MgO:Zn (rock salt, 8 Zn_Mg in 16 f.u.), single SQS, zero stress, space group P1 by r2SCAN+rVV10 (remark: not checked against measurements) => effective coordination number of Mg 6, largest displacement of Mg from its ideal site 0.00 Å, largest displacement of O from its ideal site 0.04 Å
tetragonal (P42/nmc) Hf0.75Zr0.25O2 with Mg on 3.12% of the cation sites and compensating vacancies on 1.56% of the O sites, stress-free, one quasi-random Hf23Zr8MgO63 cell by r2SCAN+rVV10 => effective coordination number of Mg 4.9, mean bond length of Mg 2.087 Å, effective coordination number of Hf 6.6, mean bond length of Hf 2.135 Å, effective coordination number of Zr 6.7, mean bond length of Zr 2.157 Å
Hf$_{0.5}$Zr$_{0.5}$O$_2$:(Mg,Ta) in the polar Pca2₁ phase, on 3.12% and 6.25% of cation sites respectively, stress-free, Zr$_{15}$Hf$_{14}$Ta$_2$MgO$_{64}$ SQS supercell, one configuration by r2SCAN+rVV10 => effective coordination number of Mg 6.3, mean bond length of Mg 2.160 Å, effective coordination number of O 3.4, mean bond length of O 2.129 Å